Si dangling bond (backed by three O) near the interface of nitrided SiO2 on Si0.75Ge0.25(110) strained to Si, 6.1 Å into the a-SiO₂ from interface 1 by HSE06 (remark: one site in one model) => total spin moment in charge state -1 0.00 μ_B, minimum bond length at the Si atom (Si–O bond), charge state -1 1.717 angstrom, Q(Si) from IAO analysis, charge state -1 0.84 e
reaction of HF with Si(GeH₃)(SiH₃)₂(SiH₂OH) in water to give SiH₂F(OH) and SiH(GeH₃)(SiH₃)₂, pure water as a continuum only, non-dissociated solutes at 1 mol/L by DLPNO-CCSD(T)/CBS//B3LYP-D4 plus ωB97M-V/SMD solvation (remark: checked against only a few measurements; the continuum hydrates HF too weakly) => free-energy change ΔG from reactants to products at 25 °C -132.6 kJ mol⁻¹
low-density a-InGaZnO₄ (ρ = 4.75 g/cm³), O atom (bonded to 2 Ga and 1 Zn; 3.07 Å from the defect) at interstitial H (charge +1; as a hydroxyl; nearest metals Ga at 2.4 Å, In at 2.6 Å, Zn at 2.8 Å, Ga at 3.2 Å and Zn at 3.3 Å) by r²SCAN (remark: not checked against measurements; a learned potential made the glass; without the cell's charged background, about 0.2 eV higher per unit of positive charge; with the core hole its sign may differ) => initial-state O 1s binding energy relative to the average for oxygen in the defect-free film 0.41 eV, O 1s binding energy shift in the initial-state approximation, relative to the same atom without the defect 0.76 eV
GaAs(110), with one OH on each top Ga and one H on each top As, reaction O-H* + MoO2Cl2 → O-MoO2Cl* + HCl (first ligand exchange), 1.35 nm² cell by r²SCAN+rVV10 (remark: this method missed its lab check on barriers) => energy barrier measured from the adsorbed state 0.67 eV, ΔETS with reactants at infinite separation as reference -0.62 eV, reverse reaction barrier relative to the adsorbed product state 0.07 eV, effective energy barrier including the desorption step (largest climb from any state to any later state) 0.85 eV
Au (gold), Va_Au-mediated Zr_Au diffusion, path: the lowest for long-range travel by r²SCAN (remark: the same calculation in PBEsol missed its lab check) => migration volume (positive if pressure raises the barrier) 2.4 Å3, minimum ∂Em/∂ε_biax over orientations, (111) plane, tensile strain positive -25 meV/%, strain derivative of the migration barrier for biaxial strain in the (111) plane (tensile positive), maximum over orientations 0 meV/%, minimum strain derivative of the migration barrier over orientations, uniaxial stress along [100] (tensile strain positive) -66 meV/%, largest (most positive) strain coefficient of the migration energy among orientations, under uniaxial tension along [100] 31 meV/%
V_O–N complex near the a-Al₂O₃/a-InGaZn₄O₇ interface, 1.9 Å into the a-Al₂O₃ from interface 1 by r²SCAN (remark: one site in one model; a metastable level in HSE06; includes a wider rearrangement of the stack; the same calculation in HSE06 missed its lab check) => thermodynamic transition level ε(+4/+3) relative to the valence band maximum of amorphous InGaZn₄O₇ 0.98 eV
CH₃OH/RhAl(110) with mixed Al/Rh termination by RPBE//rev-vdW-DF2 (remark: the same calculation in rev-vdW-DF2 missed its lab check) => adsorbate binding energy (negative = attractive) -0.17 eV, formation energy relative to CH₄(g), H₂O(g) and H₂(g) 1.12 eV
anatase TiO2 with 2 La for Ti and 1 W for Ti in 8 formula units, lowest arrangement found, stress-free, space group P1, the ideal anatase cell's axes a ≤ b by LDA (remark: the same calculation in r2SCAN+rVV10 missed its lab check; the anatase cell is probably only metastable; the anatase cell is partly reconstructed) => wavenumber of the soft transverse optical phonon polarised along a 43 1/cm, ω_soft (E ∥ b) 492 1/cm, polar soft-mode frequency ωSM along c 182 1/cm, soft-mode share of the a-axis lattice permittivity 0.11, Δε_soft/ε_ion along b 0.08, proportion of the ionic dielectric response along c arising from the soft phonon 0.09
HfO₂ (polar orthorhombic Pca2₁) doped with Mg on 3.12% of the cation sublattice and charge-balanced by vacancies on 1.56% of O sites, uniform switching with polar-spacer interchange, (111) film, ε_biax = +2%, one quasirandom Hf₃₁MgO₆₃ cell by PBEsol (remark: not checked against measurements) => total energy change on polarization reversal with the dopant configuration frozen 12.2 meV per formula unit, spontaneous polarization Ps (half the switched charge along c) 46.2 μC cm⁻²
AlN (aluminum nitride), hydrogen at an interstitial site neighboring the nitrogen self-interstitial (Hᵢ–Nᵢ), charge -2, Cs symmetry, local vibrational mode: the 3rd highest of 4 by PBEsol at r²SCAN's lattice => harmonic frequency calculated in the 72-atom host supercell with one k-point 1131 1/cm
Be-doped InAs (F-43m, 2.8×10²⁰ cm⁻³, 1.56% of In sites substituted), regular array of uncharged dopant atoms, r2SCAN+rVV10-optimized cell of the undoped host, spin-orbit effects omitted by TASK on r²SCAN geometries (remark: not checked against measurements) => rms hole–defect scattering matrix element of the dopant multiplied by supercell volume Ω, for q = 0.45 Å⁻¹ at 0.17 eV from the valence band maximum 18 eV Å³
the gas-phase dissociative electron attachment e⁻ + CrO2Cl2 → CrO2Cl⁻ + Cl by CCSD(T)//ωB97X-D3(BJ) (remark: not checked against measurements; some of this molecule's thresholds have a large triples correction) => 0 K thermochemical limit for the reaction -0.02 eV
a-Ga-Zn-O (cation ratio Ga:Zn = 5:1), O atom (neighbours Ga at 1.88 Å (which has 4 O), Ga at 1.92 Å (5 O), Zn at 1.93 Å (5 O); 2.4 Å from the defect) at interstitial H (charge -1; as H on metal; nearest metals Ga at 1.7 Å, Ga at 2.0 Å, Ga at 2.5 Å, Zn at 2.9 Å and Ga at 3.1 Å) by HSE06 on r²SCAN geometries (remark: such values missed their lab check; a learned potential made the glass; usually not the lowest form at this charge) => ¹⁷O C_Q 4.93 MHz, electric-field-gradient (EFG) asymmetry η 0.05
Ta3N5 [Cmcm], interstitial Ar by HSE06 (remark: a lower state may be missing; this method missed its lab check) => stable dopant charge state q (the only one) 0.00 e
added zinc atom in amorphous SiOₓ at x = 1.75, q = 0, mean over supercells by r²SCAN+rVV10 on r²SCAN geometries (remark: not checked against measurements; the glass is a bond-switching model) => activation barrier for moving 10 Å from the ground-state site 1.12 eV
α-cristobalite SiO2(101) with 4.9 single silanols per nm², band of the skeletal bend at CH bonded to two C and Ru (mixed with the bend of CH bonded to two C and Ru; skeletal bend at Ru bonded to five C and two O; the higher in wavenumber of 2 such; one mode per cell) at the reacting site after the step O-H* + RuCp2 → O-Ru(C5H5)* + CpH, 1.6 nm² cell by rev-vdW-DF2 (remark: not checked against measurements; the product may have lower forms) => per-cell infrared absorption intensity for light polarized normal to the surface 1.5 km/mol
gas-phase dissociation InCl(OiPr) → InCl + OiPr by ωB97M-V//ωB97X-D3(BJ) (remark: not checked against measurements) => bond dissociation energy at 0 K 1.12 eV
a-Ga-Zn-O (cation ratio Ga:Zn = 1:2), Ga atom (neighbours O at 1.82, 1.83, 1.87 and 1.91 Å; nearest metal Zn at 3.02 Å; 5.03 Å from the defect) at an O vacancy (charge +1; the missing O was bonded to 1 Ga and 2 Zn; nearest metals Ga at 1.7 Å, Zn at 1.9 Å, Zn at 2.3 Å, Ga at 3.0 Å and Ga at 3.5 Å) by HSE06 on r²SCAN geometries (remark: a learned potential made the glass; this form is never the stable one in HSE06) => atomic s spin population ρs in the PAW sphere 0.002 electrons, p contribution to the atom's net spin in its projector augmented-wave (PAW) sphere 0.002 electrons, on-site d spin population (PAW sphere) 0.001 electrons
the reaction CH2CHCH2NC* → CH2CHCHNC* + H* on Ni-terminated δ-Ni2Si(100) (axes b < a < c) by r²SCAN+rVV10//rev-vdW-DF2 (remark: not checked against measurements) => reaction energy at infinite separation of the adsorbed species 0.35 eV
SiH(CO)⁺ formation from gas-phase SiH₂(CO) (e⁻ + SiH₂(CO) → SiH(CO)⁺ + H + 2e⁻) by r²SCAN-D4//ωB97X-D3(BJ) (remark: not checked against measurements) => 0 K thermochemical limit for the reaction 11.43 eV
C11b MoSi₂(110)/C11b MoSi₂(110) interface containing 7.1 × 10¹⁴ N atoms/cm², stacking from bottom to top, close-packed rows parallel by r²SCAN (remark: this method missed its lab check; an idealized interface) => work of separation W_sep at the weakest plane 2.74 J/m²
the gas-phase abstraction SiH3CH3 + OH → SiH3CH2 + H2O by ωB97M-V//ωB97X-D3(BJ) => Eckart tunneling coefficient of the highest-lying transition state at 100 °C 1.5, Eckart tunneling coefficient of the highest-lying transition state at 200 °C 1.3, Eckart tunneling coefficient of the highest-lying transition state at 300 °C 1.2, Eckart tunneling coefficient of the highest-lying transition state at 400 °C 1.2
fluorine substituting for oxygen in amorphous indium gallium zinc oxide (In:Ga:Zn = 3:1:2), per-site values, averaged by HISS (remark: a learned potential made the glass; not checked against measurements; the sites that gave a value needn't be typical) => reaction energy for filling the oxygen vacancy with ½F₂ (charge state 0 → +1, Fermi level at the CBM, negative if favorable) -4.46 eV, reaction energy for filling the oxygen vacancy with ½F₂ (charge state +2 → +1, Fermi level at the CBM, negative if favorable) -4.97 eV
amorphous HfO₂ film surface with an areal OH density of 6.7/nm², hexamethyldisilazane adsorbed, at a gas pressure of 10 Pa, in a 1.19 nm² simulation cell by transition-state theory on ωB97M-V//r²SCAN+rVV10 (remark: not checked against measurements; one patch of a glass that a learned potential made) => log10 of the equilibrium fractional coverage by the intact molecule at 250 °C, ignoring reactions -4.7